* Mn–Cd pair (neutral atoms, isolated), lowest-lying state found, rV(r)/(Z_1Z_2) in atomic units: scalar-relativistic r2SCAN (remark: not checked against measurements) Coulomb screening function at an internuclear distance of 2.2 Å 0.000158, Coulomb screening function at an internuclear distance of 2.4 Å 7.71e-05, Coulomb screening function at an internuclear distance of 2.6 Å 2.31e-05, Coulomb screening function at an internuclear distance of 2.8 Å -6.34e-06, Coulomb screening function at an internuclear distance of 3 Å -2.1e-05
* a-SiO2 with a surface OH coverage of 4.1 per nm², reaction O-H* + Hf(OtBu)4 → O-Hf(OtBu)3* + tBuOH (Hf(OtBu)4 = tetrakis(tert-butoxo)hafnium) at a full inhibitor layer of acetic acid (bound by AcOH + OH* → C2H3O2* + H2O; 3.4 per nm²), supercell area 1.45 nm², p_gas = 10 Pa: transition-state theory on r2SCAN+rVV10 (remark: not checked against measurements; an unconfirmed saddle; one patch of a glass that a learned potential made; the slab has a lower form; with estimated vibrations) Arrhenius E_a of the reaction from the adsorbed state at 250 °C 0.77 eV, log10 of the attempt frequency for reaction from the adsorbed state in s⁻¹ at 250 °C 13.1, log10 of the forward rate constant from the adsorbed state (s⁻¹) at 250 °C 5.7, lg(k_rev/s⁻¹), T = 250 °C 12.6, log10 of the reactive uptake coefficient at 250 °C -5.7
* a-Ta2O5 with a surface OH coverage of 4.7 per nm², reaction O-H* + Ru(chd)(CO)3 → O-Ru(CO)3(chd·H)* (Ru(chd)(CO)3 = tricarbonyl(1,3-cyclohexadiene)ruthenium), lateral cell area: 1.27 nm²: HSE06-D3(BJ)//r2SCAN+rVV10 (remark: not checked against measurements; one patch of a glass that a learned potential made; other bonds change too; the slab has a lower form) ΔE_r for forming the adsorbed products from the non-interacting reactants -0.73 eV
* bromellite (BeO), point defect F_O, charge +1, defect conc. 1E20 cm-3, w/o free-carrier scattering: PBEsol (partly with r2SCAN force constants) + T-matrix and Boltzmann transport (remark: the same calculation in r2SCAN missed its lab check on dopants that give free carriers; the defect's scattering is probably a little low) mode-averaged phonon-defect scattering rate at 3 THz with only the interatomic force constants (IFCs) perturbed 0.22 ns⁻¹, mode-averaged phonon-defect scattering rate at 4 THz with only the interatomic force constants (IFCs) perturbed 0.73 ns⁻¹, mode-averaged phonon-defect scattering rate at 6 THz with only the interatomic force constants (IFCs) perturbed 6.2 ns⁻¹, mode-averaged phonon-defect scattering rate at 8 THz with only the interatomic force constants (IFCs) perturbed 53 ns⁻¹, mode-averaged phonon-defect scattering rate at 12 THz with only the interatomic force constants (IFCs) perturbed 53 ns⁻¹, mode-averaged phonon-defect scattering rate at 16 THz with only the interatomic force constants (IFCs) perturbed 42 ns⁻¹
* β-Si3N4, P_Si-C_Si associate, charge -1, C1 symmetry, atom: the defect's P, with 4 N as neighbours: r²SCAN largest principal self-force constant with all other atoms frozen 68.7 eV/Å², on-site IFC (intermediate axis, other atoms fixed) 38.1 eV/Å², minimum principal value of the onsite force-constant tensor Φ_ii (all other atoms clamped) 36.7 eV/Å²
* layered hexagonal (held flat) GaN with Gd on 16.7% of the cation sites, clamped to the wurtzite phase's (0001) plane at +3% biaxial strain, one quasi-random Ga40Gd8N48 cell: DFT-LDA (remark: the same calculation in HSE06 missed its lab check; 4f levels left out) computed electronic band gap (counting any defect levels) 1.4 eV
* amorphous 1:3:6 indium-gallium-zinc oxide, Zn atom (neighbours O at 1.92, 2.00 and 2.02 Å; H at 1.61 Å; nearest metal Zn at 2.88 Å; 1.61 Å from the defect) at interstitial H (charge -1; as H on metal; nearest metals Zn at 1.6 Å, Zn at 1.6 Å, In at 2.7 Å, Zn at 3.1 Å and Zn at 3.2 Å): r²SCAN (remark: such values missed their lab check; a learned potential made the glass; usually not the lowest form at this charge; includes a lasting rearrangement of the glass) ⁶⁷Zn quadrupole coupling constant (C_Q) 10.8 MHz, asymmetry parameter of the nuclear quadrupole interaction 0.87
* AlN:La (25 cat%), layered hexagonal structure with the layers fixed flat, no applied stress, one SQS realization with cell contents Al36La12N48: GGA-PBEsol (remark: not checked against measurements) energy relative to the wurtzite phase 266.2 meV per formula unit